At the transition-state theory on optB88-vdW//r2SCAN+rVV10 level, the reaction [C10H22Si]H* + RuO4 → [C10H22Si]ORuO2(OH)* at a full inhibitor layer of (dimethylamino)dimethyl(octyl)silane (bound by SiMe2(nOct)(NMe2) + H* → SiC10H23* + C2H7N; 2.8 per nm²), less one molecule per cell, on a-SiO$_2$ with a surface OH coverage of 4.1 per nm² (1.45 nm² supercell, gas pressure 10 Pa) (remark: not checked against measurements; one patch of a glass that a learned potential made; the reference layer relaxed to a lower form; the slab has a lower form; with estimated vibrations) shows an Arrhenius activation energy for reaction from the adsorbed state (250 °C) of 0.93 eV, a log10 of the rate constant from the adsorbed state in s⁻¹ at 250 °C of 3.6, a lg(k$_{rev}$/s⁻¹), T = 250 °C of 0.3 and a log10 of the reactive uptake coefficient at 250 °C of -7.9.
At the transition-state theory on optB88-vdW//r2SCAN+rVV10 level, the reaction [C4H9S]* + WF6 → F* + [C4H9S]WF5 at a full inhibitor layer of butanethiol (bound by BuSH → C4H9S* + ½ H2; 5.6 per nm²), less one molecule per cell, on clean TiN(100) (1.78 nm² supercell, gas pressure 10 Pa) (remark: not checked against measurements; from a constrained structure, not a true saddle; the reference layer relaxed to a lower form; the top may be a constrained point on the way into the layer; with estimated vibrations) shows an Arrhenius activation energy for reaction from the adsorbed state (400 °C) of 0.69 eV, a log10 of the rate constant from the adsorbed state in s⁻¹ at 400 °C of 5.7 and a log10 of the reactive uptake coefficient at 400 °C of -5.8.
At the transition-state theory on r2SCAN+rVV10 level, the reaction O-H* + ZnEt2 → O-ZnEt* + C2H6 (ZnEt2 = diethylzinc) at a full inhibitor layer of butanethiol (bound by BuSH + OH* → C4H9S* + H2O; 3.3 per nm²), less one molecule per cell, on a-HfO$_2$ with a surface OH coverage of 6.7 per nm² (1.19 nm² supercell, gas pressure 10 Pa) (remark: not checked against measurements; one patch of a glass that a learned potential made; with estimated vibrations) shows an Arrhenius activation energy for reaction from the adsorbed state (250 °C) of 0.46 eV, a log₁₀ of the Arrhenius prefactor for the surface reaction starting from the adsorbed state, in s⁻¹, at 250 °C of 12.1, a log10 of the rate constant from the adsorbed state in s⁻¹ at 250 °C of 7.7, a lg(k$_{rev}$/s⁻¹), T = 250 °C of -4.5, a −k$_B$ d ln k$_{des}$/d(1/T) of the gaseous product at 250 °C of 0.28 eV and a log10 of the frequency factor for desorption of the gaseous product in s⁻¹ at 250 °C of 14.6.
At the transition-state theory on rev-vdW-DF2//r2SCAN+rVV10 level, the reaction Ru(EtCp)2 → C14H17Ru* + H* (by C-H scission; Ru(EtCp)2 = bis(ethylcyclopentadienyl)ruthenium) at a full inhibitor layer of (dimethylamino)trimethylsilane (bound by SiMe3(NMe2) → SiC5H14N* + ½ H2; 1.9 per nm²) on bare Cu(110) (1.08 nm² cell, gas at 10 Pa) (remark: not checked against measurements; with estimated vibrations) shows an Arrhenius activation energy for reaction from the adsorbed state (250 °C) of 1.82 eV, a log10 of the rate constant from the adsorbed state in s⁻¹ at 250 °C of -3.9, a lg(k$_{rev}$/s⁻¹), T = 250 °C of 4.9 and a log10 of the reactive uptake coefficient at 250 °C of -16.5.